- VWIrAu (Pmmm): PET-OMat-S (machine-learned potential) incompressibility 249 GPa
- Sn2GeSi (C2/m): MACE-MPA-0 (machine-learned potential) formation energy 0.1 eV per atom
- SrNiP (P-6m2), on the lattice of SrPtP: DFT-PBEsol (remark: without LO-TO splitting) top zone-centre optical mode 237 cm^-1
- HfZrN2O (I4mm): SevenNet-0 (machine-learned potential) atomic volume 18 Å^3/atom
- Ba2SrMg2As4 (C2/m): DFT-PBEsol incompressibility 43 GPa
- Rh2ZnSi2 (P4/mbm): DFT-r2SCAN formation energy -0.5 eV per atom
- NaCl-type indium monophosphide, -2.25% uniaxial strain along [111], other dimensions held: DFT-r2SCAN mean density of states in a window of roughly ±0.2 eV centred on EF 0.485 states/eV per atom, average Fermi velocity 7.091 10⁵ m/s, elastic strain energy 4.675 meV atom⁻¹, σ_uniaxial (tensile > 0) -3.213 GPa
- Mg4GeSe3S2 (Cm): DFT (LDA) (remark: doubtful: it includes the strain energy of another functional's geometry) formation energy -1.2 eV per atom
- Mg2Zn2SeTe3 (P-4m2): r2SCANh calculated band gap 2.7 eV
- Cu4TiSe4 (I-42m): DFT-r2SCAN (remark: without LO-TO splitting) top zone-centre optical mode 331 cm^-1
- Ca3Al (P4/mmm), on the lattice of Ca3Mg: DFT-r2SCAN average Fermi velocity 2.579 10⁵ m/s
- MgHgZn2Te4 (P3m1): WC calculated smallest valence-to-conduction band gap at the same k-point 0.352 eV